First-principles data

compound, method, remark, result
Fm-3m Pd(110) deposited on Pbcn BiVO4(010), r2SCAN+rVV10, this method failed a lab check: work of separation, work of separation 1.20 J/m^2
F-43m AlAs(110) deposited on Pnma SrZnO2(100), r2SCAN+rVV10, -, work of separation 0.972 J/m^2; shortest interatomic distance across the interface 1.75 Å; interface dipole 1.35 eV
P42/m PdS(001) deposited on Fm-3m MgO(100), r2SCAN+rVV10, -, work of separation 0.757 J/m^2; shortest interatomic distance across the interface 2.21 Å; interface dipole 1.24 eV
P63/mmc Cr2AlC(0001) deposited on Pnma Ir3Si4(100), r2SCAN+rVV10, -, work of separation 4.29 J/m^2; shortest interatomic distance across the interface 2.21 Å; contact potential difference -0.170 eV
P-3m1 Sc2C(0001) deposited on F-43m BAs(111)B, r2SCAN+rVV10, this method failed a lab check: work of separation, work of separation 3.40 J/m^2
Cmcm KCuO2(010) on P63/mmc MoSe2(0001), r2SCAN+rVV10, -, work of separation 0.190 J/m^2; shortest interatomic distance across the interface 3.27 Å; interface dipole -1.13 eV
F-43m ZnSe(110) on Fm-3m HfO2(110), r2SCAN+rVV10, -, work of separation 0.713 J/m^2; shortest interatomic distance across the interface 1.86 Å; interface dipole 1.91 eV
Pm-3m CuAu3(100) deposited on Pnma YCuS2(100), r2SCAN+rVV10, this method failed a lab check: work of separation, work of separation 1.28 J/m^2
Fm-3m RbCl(110) on I4/mmm Dy2O2Te(101), r2SCAN+rVV10, -, work of separation 0.556 J/m^2; shortest interatomic distance across the interface 2.74 Å; interface dipole -0.324 eV
Fm-3m Au(111) deposited on Fd-3m MgSc2S4(110), r2SCAN+rVV10, this method failed a lab check: work of separation, work of separation 0.805 J/m^2
I-42d CuBSe2(101) deposited on Fm-3m CeO2(110), r2SCAN+rVV10, -, work of separation 0.861 J/m^2; shortest interatomic distance across the interface 1.89 Å; interface dipole 1.42 eV
I-4 ZnIn2Se4(100) on Pm-3m KMgF3(100), r2SCAN+rVV10, -, work of separation 0.173 J/m^2; shortest interatomic distance across the interface 2.95 Å; interface dipole -0.150 eV
"Fd-3m LiZn(111) on Fm-3m Cu(100), fit 4", r2SCAN+rVV10, -, work of separation 2.08 J/m^2; shortest interatomic distance across the interface 2.25 Å; contact potential difference -1.71 eV
"Fm-3m SrSe(100) deposited on F-43m SiC(110), lattice match 2", r2SCAN+rVV10, -, work of separation 1.33 J/m^2; shortest interatomic distance across the interface 2.57 Å; interface dipole -2.17 eV
"Pm-3m RuAl(110) deposited on P63mc AlN(11-20), lattice match 2", r2SCAN+rVV10, this method failed a lab check: work of separation, work of separation 2.49 J/m^2
Mo(110)/rock salt-type NbC(001) stack, r2SCAN+rVV10, -, work of separation 3.74 J/m^2; W_adh (upper limit 2 × metal surface energy) 3.74 J/m^2; Young's contact angle 83.8 deg; metal–substrate distance 1.50 Å
P-6m2 WC(10-10) deposited on Pnma BaI2(100), r2SCAN+rVV10, this method failed a lab check: work of separation, work of separation 0.328 J/m^2
Fd-3m LaNi2(110) on F-43m AlAs(110), r2SCAN+rVV10, this method failed a lab check: work of separation, work of separation 1.93 J/m^2
P63/mmc AuSn(10-11) deposited on Fm-3m HfN(100), r2SCAN+rVV10, -, work of separation 2.08 J/m^2; shortest interatomic distance across the interface 2.41 Å; contact potential difference 2.46 eV
Pm-3m K3OI(110) deposited on R-3 ZnPdF6(01-12), r2SCAN+rVV10, -, work of separation 1.24 J/m^2; shortest interatomic distance across the interface 2.52 Å; interface dipole -5.68 eV
Ccce AuSn4(110) deposited on Fm-3m KI(110), r2SCAN+rVV10, this method failed a lab check: work of separation, work of separation 0.279 J/m^2
"Im-3m Cs(110) deposited on Fm-3m Cu(111), lattice match 3", r2SCAN+rVV10, -, work of separation 0.984 J/m^2; shortest interatomic distance across the interface 3.22 Å; contact potential difference -2.83 eV
I41/amd Sn(100) on P-3m1 Ag2F(01-11), r2SCAN+rVV10, -, work of separation 1.16 J/m^2; shortest interatomic distance across the interface 2.29 Å; contact potential difference -0.633 eV
P-3m1 CaMg2As2(0001) on Fm-3m Cs2PbCl6(111), r2SCAN+rVV10, -, work of separation 1.11 J/m^2; shortest interatomic distance across the interface 2.31 Å; interface dipole -2.65 eV